Calculated properties

## CuIr3Zr2Si4 [P-4m2], +3% biaxial strain in the (001) plane
HSE06 results
theoretical band gap E_g: 0.00 eV

## BiSnNiSb [Pm]
PBEsol results
volume: 28.7 Å³ per atom

## Ag3ScAs2O8 [C2/m], +0.8% biaxial strain in the (100) plane
DD-PBE0 results
theoretical band gap E_g: 3.11 eV

## Ti2Ir [I4/mcm]
PBEsol results
E_form: -0.56 eV atom⁻¹

## Ge2Si [I4/mcm]
r²SCAN results
E_form: 0.62 eV atom⁻¹

## ordered Cs0.5Rb0.5BrI2 [R-3m]
r²SCAN results
c13: 0.49 GPa
c33: 33.92 GPa
c44: 2.30 GPa
polycrystalline Poisson's ratio ν (Hill average): 0.326
speed of sound (longitudinal, polycrystalline): 1.827 km s⁻¹
speed of sound (shear waves, polycrystal): 0.928 km s⁻¹

## AlPt7 [Fm-3m], at 6 GPa
LDA results
remark: doubtful
DOS within ~0.2 eV of E_F: 1.012 states/eV per atom

## FeMn2Ge3 [Cmmm]
PBEsol+DMFT results
largest screened d-shell local moment in the paramagnetic phase: 1.734 μ_B
largest instantaneous d-shell magnetic moment: 2.466 μ_B

## GaZnV [P63/mmc], at 1.5 GPa
OFR2 results
theoretical band gap E_g: 0.00 eV

## Pd2PtSe6 [C2/m]
r²SCAN-L results
remark: doubtful: it includes the strain energy of another functional's geometry
E_form: -0.32 eV atom⁻¹

## BiTe2Cl4 [P-1]
MN12-SX results
theoretical band gap E_g: 1.79 eV

## HfTiBr6 [Fm-3m]
SevenNet-l3i5 (machine-learned potential) results
remark: not the ground state
bulk modulus K: 36 GPa

## LN-type zinc metastannate, +0.75% biaxial strain in the (11-20) plane
PBEsol+D3(BJ) results
remark: doubtful
directionally averaged hole effective mass (harmonic mean): 2.589 m_0

## NbZr4C3N2 [R-3m]
SevenNet-0 (machine-learned potential) results
volume: 12.4 Å³ per atom

## Zn4Ag3CuLi [Imm2]
HSE06 results
volume: 15.2 Å³ per atom

## W2Ta3 [C2/m]
r²SCAN results
DOS within ~0.2 eV of E_F: 0.813 states/eV per atom
Hill-averaged shear modulus G_H: 73.87 GPa
Young's modulus (Voigt–Reuss–Hill average): 201.3 GPa
polycrystalline Poisson's ratio ν (Hill average): 0.362
speed of sound (longitudinal, polycrystalline): 4.391 km s⁻¹
speed of sound (shear waves, polycrystal): 2.040 km s⁻¹
experiment: Ta0.6W0.4 (alloy, Im-3m): Young's modulus = 290 GPa (polycrystal, powder metallurgy, read from smoothed curve)

## MgSnO3 (magnesium metastannate) [R32]
PBEsol+D3(BJ) results
conduction-band effective mass: 0.24 m_0

## Cu2ScYO4 [P-3m1]
B3PW91 results
theoretical band gap E_g: 4.16 eV

## Pt5Cr [Pm], +2.4% uniaxial strain along [010], other dimensions held
r²SCAN results
DOS within ~0.4 eV of E_F: 1.115 states/eV per atom
max. atomic spin moment m_s: 3.188 μ_B

## 3R-silver indium oxide, -3% biaxial strain in the (11-20) plane, other dimensions held
LDA results
directionally averaged hole effective mass (harmonic mean): 0.735 m_0

## UTlF6 [R-3]
HSE06 results
remark: doubtful
minimum optical phonon frequency ω_min at the Γ point (imaginary modes negative): 25.30 1/cm

## Pd5TiSi [P4/mmm]
PBEsol results
minimum optical phonon frequency ω_min at the Γ point (imaginary modes negative): 107.3 1/cm

## Cr3NbC4 [Fmm2]
PBEsol+DMFT results
largest screened d-shell local moment in the paramagnetic phase: 0.156 μ_B
largest instantaneous d-shell magnetic moment: 1.846 μ_B
ratio of the quasiparticle effective mass to the band mass: 1.161

## ordered LaNi2Ga0.5Al1.5 [P-4m2]
HSE06 results
remark: without LO-TO splitting
highest Γ-point phonon frequency: 312 1/cm